tin dioxide (space group Pnma) | HSE06 | calculated band-gap energy 2.82 eV [experiment: SnO2 (P42/mnm): band gap = 3.5 eV (approximate)]